At the DD-PBE0 on HSE06 geometries level, Al replacing Zr complexed with a H interstitial defect (Al_Zr–Hᵢ) in monoclinic zirconium(IV) oxide (space group P2₁/c, No. 14) (charge -1, spin 1/2, about C1 symmetry, nucleus: Zr with 7 O at 2.07 to 2.32 Å, 3.32 Å from the atom with the most spin) (remark: hardly checked against measurements for such a metal; this charge is never the stable one; much of the isotropic part may be the PAW potential's error; the isotropic part is numerically unsure by about 3 MHz; the orbital term is left out, and may be large; the isotropic part lacks core polarization) shows an isotropic ⁹¹Zr HFCC of 15.1 MHz.
At the detailed balance with unit sticking on optB88-vdW//rev-vdW-DF2 level, Al/Cu-terminated η2-CuAl(001) (axes b < c < a) with adsorbed cyclo[CH₂CH₂CH₂CH₂CH₂CH₂CHCH] (remark: the same calculation in rev-vdW-DF2 missed its lab check on binding energies) shows a log10 k_des (s⁻¹) at 200 °C of 2.1, a log10 k_des (s⁻¹) at 300 °C of 4.9 and a log10 k_des (s⁻¹) at 400 °C of 6.8.
At the DD-RSH-CAM level, Sr replacing Zn (Sr_Zn) in inverse spinel dizinc stannate (space group P4₁22, No. 91) (Wyckoff position 4c, coordinated by 4 O at an average distance of 1.99 Å) (remark: the host's gap may be too wide) shows a (1+/0) defect level above the top of the valence band of 0.96 eV and a (1+/0) defect level below the bottom of the conduction band of 3.82 eV.
At the r²SCAN+rVV10 level, the band of the bend of OH bonded to Si (the 3rd highest in wavenumber of 3 such; one mode per cell) at the reacting site before the step Ge-O-H* + Hf(NMe2)4 → Ge-O-Hf(NMe2)3* + HNMe2 (earlier: GeCl4 binds at O-H and loses Cl as HCl, then H2O replaces the grafted group's Cl with OH, releasing HCl (three times)) on low-cristobalite SiO₂(101) (single-silanol coverage: 4.9 nm⁻²) (simulation cell of 1.6 nm²) (remark: such values missed their lab check in r2SCAN+rVV10) shows a harmonic wavenumber of 958 1/cm.
According to PBEsol, the band of the O-H stretch of hydrogen-bonded OH bonded to Al and Hf (one mode per cell) at the reacting site after the step O-H* + Hf(NMe2)4 → O-Hf(NMe2)3* + HNMe2 on AlN(10-10), with one OH on each top Al and one H on each top N (0.9 nm² cell) (remark: the product may have lower forms) has a harmonic wavenumber of 3343 1/cm.
According to r²SCAN, the recoil ejection of Zn from the surface of reconstructed OH-terminated amorphous InGaZnO₄ surface after OH-to-Cl exchange at 3.4 nm⁻² (kick along the outward normal to Zn, 3 Zn-O and 1 Zn-Cl bonds to the surface, 1.79 Å below the highest atom, 1.16 nm² cell at 0 K) (remark: a learned potential made the glass) has a mean zinc-oxygen bond length to the surface before the kick of 1.98 Å, a Zn–Cl bond length to the surface before the recoil of 2.32 Å, a QTAIM charge of the kicked Zn atom prior to the kick of 1.25 e, a mean Bader charge ⟨q_Cl⟩ of its bonding partners before the recoil of -0.60 e and a mean Bader charge ⟨q_O⟩ of its bonding partners before the recoil of -1.26 e.
According to DD-RSH-CAM, a Pd interstitial defect (Pdᵢ) in cubic ordered InAs₀.₂₅P₀.₇₅ (space group P4̄3m, No. 215) (alloy with ordered site occupancies) (remark: a lower state may be missing; less sure for a partly filled d or f shell; this method missed its lab check) has a (1+/0) defect level above the top of the valence band of 0.15 eV and a (1+/0) defect level below the bottom of the conduction band of 1.02 eV.
According to HSE06 on r²SCAN geometries, Mo_Si at the C-core 90° Shockley partial in the basal plane of hexagonal carborundum (space group P6₃mc, No. 186) (4H polytype, Burgers vector 1/3⟨1-100⟩, line along ⟨11-20⟩, glide plane (0001), core structure: glide set, with the double-period reconstruction, one defect per 12.3 Å of line) (remark: not checked against measurements) has a stable q (core site, E_F − E_V = E_g/2) of 0.00 e, a most stable charge state in the bulk with the Fermi level at mid-gap of 0.00 e, a +1/0 charge-state transition energy at the dislocation core, referenced to the bulk valence band edge of 0.99 eV, a 0/-1 charge-state transition energy at the dislocation core, referenced to the bulk valence band edge of 1.89 eV, a charge transition level ε(+2/+1) in the bulk, relative to the VBM of 0.54 eV and a charge transition level ε(+1/0) in the bulk, relative to the VBM of 1.19 eV.